Calculations on the S–Ta complex (S_O–Ta_Hf) in m-HfO₂ (S = 1/2 center of charge 0 and roughly C1 symmetry, on the O site coordinated by 3 Hf at 2.08 Å on average) with PBEsol on HSE06 geometries yield a sum of Hf atomic spin populations of 0.15 electrons, a sum of O atomic spin populations of 0.27 electrons, a sum of S atomic spin populations of 0.04 electrons and a sum of Ta atomic spin populations of 0.54 electrons.